DFT results

At the HSE06 hybrid DFT level, substitutional magnesium on the silicon site next to a carbon interstitial in 4H-SiC (space group P6₃mc, no. 186) (4H polytype, charge +1, spin 1/2, on the quasi-cubic site of Si, about Cs symmetry, nucleus: Si with 4 C at 1.88 to 1.91 Å, 2.39 Å from the atom with the most spin) (remark: the isotropic part lacks core polarization) shows a ²⁹Si A-tensor principal component of least magnitude of -54.1 MHz, a median-magnitude eigenvalue of A(²⁹Si) of -56.4 MHz and a largest-magnitude principal component of A(²⁹Si) of -67.8 MHz.